Computed values

When a Zn atom (bonded to 4 O at 1.86 to 2.35 Å) in amorphous Ga-Zn mixed oxide with a molar Ga-to-Zn ratio of 5:1 (undefected host, quenched structure no. 7) is calculated with r²SCAN with semicore states (remark: such values missed their lab check; a learned potential made the glass), the quadrupole coupling C_Q of ⁶⁷Zn is 46.2 MHz.